{"formula": "freestanding Hf0.5Zr0.5O2 membrane with (101) faces and 8 cation layers, derived from the polar oIII polymorph (Pca2_1)", "case": "polarization along c, Hf and Zr on alternating planes, (1×2) surface cell of 74 Å² with 3 extra F⁻ on the positive side and 3 F on O sites on the negative side", "xc": "r2SCAN+rVV10", "remark": "not checked against measurements", "average Bader charge per cation in cation layer 1 from the P+ surface [e]": 2.63, "average Bader charge per cation in cation layer 2 from the P+ surface [e]": 2.66, "average Bader charge per cation in cation layer 3 from the P+ surface [e]": 2.67, "average Bader charge per cation in cation layer 4 from the P+ surface [e]": 2.67, "average Bader charge per cation in cation layer 5 from the P+ surface [e]": 2.67, "average Bader charge per cation in cation layer 6 from the P+ surface [e]": 2.66}
{"formula": "freestanding ZrO2 membrane with (001) faces and 5 cation layers, derived from the monoclinic P21/c polymorph", "case": "bare surfaces", "xc": "r2SCAN+rVV10", "remark": "not checked against measurements", "⟨q_Bader⟩ of cations in cation layer 1 (surface layer = 1, average of both faces) [e]": 2.60, "⟨q_Bader⟩ of cations in cation layer 2 (surface layer = 1, average of both faces) [e]": 2.67, "⟨q_Bader⟩ of cations in cation layer 3 (surface layer = 1, average of both faces) [e]": 2.67}
{"formula": "6-cation-layer unsupported (101) slab of polar Pmn2_1 HfO2", "case": "indexed on a 3.4 × 5.1 × 3.8 Å cell, with 1 × (OH⁻ added on the positive face and H⁺ added on the negative face) per 26 Å² cell, faces named by its polarization as cut", "xc": "r2SCAN+rVV10", "remark": "not checked against measurements; the film left that phase as it relaxed, and what it became depends on the search", "average Bader charge per cation in cation layer 1 from the P+ surface [e]": 2.62, "average Bader charge per cation in cation layer 2 from the P+ surface [e]": 2.66, "average Bader charge per cation in cation layer 3 from the P+ surface [e]": 2.66, "average Bader charge per cation in cation layer 4 from the P+ surface [e]": 2.66, "average Bader charge per cation in cation layer 5 from the P+ surface [e]": 2.65, "average Bader charge per cation in cation layer 6 from the P+ surface [e]": 2.60}